DFT results

## Cd2SiAs4 (Pnma), (001) surface
DFT-r2SCAN results
ionization potential (IP): 4.99 eV

## CuCd2(PO4)2 (P21/c)
r2SCAN+U results
magnetization M: 0.00 μ_B/atom

## potassium cadmium arsenide K<sub>4</sub>CdAs<sub>2</sub> (R-3m)
DFT-HSE06 results
computed E<sub>g</sub>^dir: 1.29 eV
computed band gap including spin-orbit coupling: 1.19 eV
density: 2.54 g/cm3
energy above the convex hull of competing phases: -52 meV atom⁻¹

## gallium aluminum antimonide GaAlSb<sub>2</sub> (P-4m2)
an optimally tuned hybrid (PBE-based, with a spin-orbit correction) results
computed band gap indirectness (E<sub>dir</sub> − E<sub>g</sub>) from the optimally tuned hybrid: 0.16 eV

## Zn2WO4 (C2/c), Bi on W's site
r2SCAN, against HSE06's band edges results
donor ionization energy: 1.41 eV
acceptor transition level relative to the valence band maximum: 0.46 eV
energy separation between the deepest defect level and the nearest band edge: 0.46 eV

## zirconium titanium oxide ZrTi<sub>2</sub>O<sub>6</sub> (Pbcn)
TASK results
computed smallest vertical gap minus fundamental gap at the TASK level: 0.00 eV

## α-P4S3 (Pnma)
an optimally tuned hybrid results
computed band gap: 4.07 eV

## CoBiC<sub>3</sub>O<sub>3</sub> (I4<sub>1</sub>/amd), boron on the carbon site (B<sub>C</sub>)
r2SCAN+rVV10, against HSE06's band edges results
acceptor transition level relative to the valence band maximum: 0.67 eV
energy separation between the deepest defect level and the nearest band edge: 0.67 eV
peak emission energy E<sub>em</sub> of the defect: 1.26 eV
classical barrier for nonradiative carrier capture: 1.28 eV

## CaSnB<sub>2</sub>O<sub>6</sub> (01-12) surface (R-3)
DFT-r2SCAN results
remark: about 0.9 eV less on a face of like energy
EA (semi-local DFT): 3.26 eV
ionisation potential from a semi-local functional: 8.01 eV

## beryllium niobium oxide Be<sub>35</sub>NbO<sub>36</sub> (P1)
DFT-r2SCAN results
formation energy per atom: -2.85 eV/atom

## 1212-type Cu<sub>2</sub>YSr<sub>2</sub>TlO<sub>7</sub>
DFT-r2SCAN results
mean atomic volume: 13.2 Å³/atom

## cobalt ruthenium boride CoRu<sub>2</sub>B<sub>2</sub> (P4/mbm)
DFT-r2SCAN results
maximum local moment m<sub>max</sub>: 1.19 Bohr magnetons
μ_0M_s: 0.00 T
Fermi-level spin polarization magnitude: 0.00 %
energy of the lowest non-ferromagnetic order relative to the ferromagnetic state: -34 meV per magnetic atom

## Rb<sub>2</sub>SiTe<sub>5</sub> (I4/mcm)
DFT-r2SCAN results
density: 4.66 g/cm3
energy above the convex hull of competing phases: 27 meV atom⁻¹
E<sub>coh</sub> per atom: 2.80 eV/atom

## Bi24V2O41 (P222)
DFT-HSE06 results
mean atomic volume: 16.4 Å³/atom

## Cu2CdSnSe2S2 (C2)
r2SCAN+rVV10 results
density: 5.36 g/cm3
energy above the convex hull of competing phases: 18 meV atom⁻¹
E<sub>coh</sub> per atom: 3.54 eV/atom

## magnesium tungsten oxide Mg<sub>2</sub>WO<sub>5</sub> (Cmcm)
derived from HSE06, and from the study of self-trapping (r2SCAN, with the carrier's self-interaction removed), with any spin-orbit correction results
computed energy gap, corrected for any spin-orbit coupling, minus the depth of the self-trapped hole (STH) state measured from the VBM: 1.43 eV

## Ga<sub>31</sub>RuSb<sub>24</sub>As<sub>8</sub> (Cm)
r2SCAN+rVV10 results
B<sub>0</sub>: 60 GPa

## In<sub>2</sub>SeS<sub>2</sub> (Cc)
DFT-r2SCAN results
formation energy per atom: -0.71 eV/atom

## Cu<sub>3</sub>PSe<sub>2</sub>S<sub>2</sub> (Pmn2<sub>1</sub>), germanium on the phosphorus site (Ge<sub>P</sub>)
the study of a defect (r2SCAN, against HSE06's band edges) results
defect formation energy E<sub>f</sub> (E<sub>F</sub> at midgap, most favorable chemical potentials): 0.09 eV

## ZrSi2-type LuGe<sub>2</sub>
DFT-r2SCAN results
shear modulus: 52 GPa
modulus of elasticity in tension: 129 GPa

## mercury cadmium telluride HgCd<sub>2</sub>Te<sub>3</sub> (Cc)
r2SCAN+rVV10 results
magnetization M: 0.00 μ_B/atom

## Cu<sub>4</sub>Ag intermetallic (I4/m)
DFT-r2SCAN results
B<sub>0</sub>: 146 GPa

## Ti<sub>12</sub>Hf<sub>3</sub>Ba<sub>16</sub>SiO<sub>48</sub> (Cm), NM calculation
DFT-HSE06 results
formation energy per atom: -3.23 eV/atom

## calcium bismuth vanadium oxide CaBiVO<sub>5</sub> (Pbca), (001)-oriented surface
r2SCAN+U results
H adsorption energy at an anion site: -0.10 eV